Pd-Hf-Sn compound Pd2HfSn (Pmmn) | DFT-r2SCAN | field gradient Vzz (Pd) 2.15 ×10²¹ V/m² | field gradient's asymmetry (Pd) 0.74 | quadrupole coupling size (Pd) 34.3 MHz | highest NQR line (Pd) 9.47 MHz | field gradient Vzz (Hf) -7.06 ×10²¹ V/m² | field gradient's asymmetry (Hf) 0.37
C24H24FeN6O2S2 (P-1) | r2SCAN+rVV10 | field gradient Vzz (S) 20.5 ×10²¹ V/m² | field gradient's asymmetry (S) 0.00 | quadrupole coupling size (S) 34.3 MHz | highest NQR line (S) 17.2 MHz
Li2Cr3PaN6 (C2/m) | DFT-r2SCAN | field gradient Vzz (Li) -0.12 ×10²¹ V/m² | field gradient's asymmetry (Li) 0.37 | quadrupole coupling size (Li) 0.112 MHz | highest NQR line (Li) 0.057 MHz
HfFeB3 (Cmcm) | DFT-r2SCAN | field gradient Vzz (Hf) 8.06 ×10²¹ V/m² | field gradient's asymmetry (Hf) 0.97 | quadrupole coupling size (Hf) 657 MHz | highest NQR line (Hf) 126 MHz | field gradient Vzz (Fe) -7.70 ×10²¹ V/m² | field gradient's asymmetry (Fe) 0.32
La-Pt-Zn compound LaPtZn (P-62m) | DFT-r2SCAN | field gradient Vzz (La) 5.26 ×10²¹ V/m² | field gradient's asymmetry (La) 0.61 | quadrupole coupling size (La) 26.2 MHz | highest NQR line (La) 5.40 MHz | field gradient Vzz (Zn) 3.41 ×10²¹ V/m² | field gradient's asymmetry (Zn) 0.00
Y6RhS5 (C2/m) | DFT-r2SCAN | field gradient Vzz (Rh) 2.32 ×10²¹ V/m² | field gradient's asymmetry (Rh) 0.41
La2SnAs (lanthanum tin arsenide) (Cmcm) | r2SCAN+rVV10 | field gradient Vzz (Sn) -19.6 ×10²¹ V/m² | field gradient's asymmetry (Sn) 0.01 | field gradient Vzz (As) -5.02 ×10²¹ V/m² | field gradient's asymmetry (As) 0.06 | quadrupole coupling size (As) 37.7 MHz | highest NQR line (As) 18.9 MHz
CP3S4Sc8 (R-3m) | DFT-r2SCAN | field gradient Vzz (C) 0.15 ×10²¹ V/m² | field gradient's asymmetry (C) 0.00 | field gradient Vzz (P) 0.25 ×10²¹ V/m² | field gradient's asymmetry (P) 0.68
TaMnAl (Imma) | DFT-r2SCAN | field gradient Vzz (Ta) -2.26 ×10²¹ V/m² | field gradient's asymmetry (Ta) 0.21 | quadrupole coupling size (Ta) 173 MHz | highest NQR line (Ta) 37.0 MHz | field gradient Vzz (Mn) 1.97 ×10²¹ V/m² | field gradient's asymmetry (Mn) 0.24
C4H6AgN3 (I-42d) | r2SCAN+rVV10 | field gradient Vzz (Ag) 22.6 ×10²¹ V/m² | field gradient's asymmetry (Ag) 0.60
Ca5Mg2 (R-3m) | DFT-r2SCAN | field gradient Vzz (Mg) 0.35 ×10²¹ V/m² | field gradient's asymmetry (Mg) 0.00 | quadrupole coupling size (Mg) 1.66 MHz | highest NQR line (Mg) 0.499 MHz
Ca-Y-Ag compound Ca2YAg2 (P4/mbm) | DFT-r2SCAN | field gradient Vzz (Ag) -3.72 ×10²¹ V/m² | field gradient's asymmetry (Ag) 0.01
SrAgGa2Si (Imm2) | DFT-r2SCAN | field gradient Vzz (Sr) 1.88 ×10²¹ V/m² | field gradient's asymmetry (Sr) 0.10 | quadrupole coupling size (Sr) 13.9 MHz | highest NQR line (Sr) 2.31 MHz | field gradient Vzz (Ag) -6.28 ×10²¹ V/m² | field gradient's asymmetry (Ag) 0.71
B2CYb (P42/mbc) | DFT-r2SCAN | field gradient Vzz (C) 1.90 ×10²¹ V/m² | field gradient's asymmetry (C) 0.12
Sc5HfZn4 (P4/mmm) | DFT-r2SCAN | field gradient Vzz (Hf) 6.01 ×10²¹ V/m² | field gradient's asymmetry (Hf) 0.00 | quadrupole coupling size (Hf) 489 MHz | highest NQR line (Hf) 105 MHz
CsEuBrCl2 (P4/mbm) | r2SCAN+rVV10 | field gradient Vzz (Cl) 2.30 ×10²¹ V/m² | field gradient's asymmetry (Cl) 0.70 | quadrupole coupling size (Cl) 4.55 MHz | highest NQR line (Cl) 2.45 MHz
La5RuGe2 (lanthanum ruthenium germanide) (Pbam) | DFT-r2SCAN | field gradient Vzz (Ru) 13.8 ×10²¹ V/m² | field gradient's asymmetry (Ru) 0.60 | quadrupole coupling size (Ru) 154 MHz | highest NQR line (Ru) 43.5 MHz | field gradient Vzz (Ge) 3.35 ×10²¹ V/m² | field gradient's asymmetry (Ge) 0.11
MgPd3Au2 (Cmmm) | DFT-r2SCAN | field gradient Vzz (Mg) 0.16 ×10²¹ V/m² | field gradient's asymmetry (Mg) 0.61 | quadrupole coupling size (Mg) 0.783 MHz | highest NQR line (Mg) 0.221 MHz
CrMn3O24P6Te2 (P1) | r2SCAN+U | field gradient Vzz (Cr) 3.46 ×10²¹ V/m² | field gradient's asymmetry (Cr) 0.99 | quadrupole coupling size (Cr) 12.5 MHz | highest NQR line (Cr) 7.22 MHz
Cs2O4SiZn (Cmc21) | DFT-r2SCAN | field gradient Vzz (Zn) 7.67 ×10²¹ V/m² | field gradient's asymmetry (Zn) 0.01 | quadrupole coupling size (Zn) 22.6 MHz | highest NQR line (Zn) 6.79 MHz | field gradient Vzz (Si) 0.88 ×10²¹ V/m² | field gradient's asymmetry (Si) 0.54
Sc-Ag-Al compound Sc2AgAl (P4/mmm) | DFT-r2SCAN | field gradient Vzz (Sc) -0.17 ×10²¹ V/m² | field gradient's asymmetry (Sc) 0.00 | quadrupole coupling size (Sc) 0.898 MHz | highest NQR line (Sc) 0.192 MHz | field gradient Vzz (Ag) 1.05 ×10²¹ V/m² | field gradient's asymmetry (Ag) 0.00
ScNiIrSi3 (I4/mmm) | DFT-r2SCAN | field gradient Vzz (Sc) -0.63 ×10²¹ V/m² | field gradient's asymmetry (Sc) 0.00 | quadrupole coupling size (Sc) 3.34 MHz | highest NQR line (Sc) 0.717 MHz | field gradient Vzz (Ni) -3.60 ×10²¹ V/m² | field gradient's asymmetry (Ni) 0.00
BaCr3(BO3)4 (R32) | r2SCAN+U | field gradient Vzz (Ba) -9.50 ×10²¹ V/m² | field gradient's asymmetry (Ba) 0.00 | quadrupole coupling size (Ba) 54.2 MHz | highest NQR line (Ba) 27.1 MHz | field gradient Vzz (Cr) 2.97 ×10²¹ V/m² | field gradient's asymmetry (Cr) 0.19
CMn6NZn2 (P4/mmm) | DFT-r2SCAN | field gradient Vzz (N) -0.68 ×10²¹ V/m² | field gradient's asymmetry (N) 0.00 | quadrupole coupling size (N) 0.338 MHz | highest NQR line (N) 0.253 MHz